Simulation summary

Q: What does TASK give for oxygen-vacancy–hydrogen complex near the interface of an amorphous SiO<sub>2</sub> film on amorphous InGaZnO<sub>4</sub> (depth in a-SiO<sub>2</sub> = 0.3 Å, relative to interface 1) (remark: one site in one model; shallow levels aren't counted; the passivant doesn't stay bonded at the defect; its depth differs with its charge)?
A: The preferred charge state for a Fermi level at the valence band top of amorphous InGaZnO<sub>4</sub> is 3 e and the q(E<sub>F</sub> = E<sub>CBM</sub>), a-InGaZnO<sub>4</sub> is 1 e.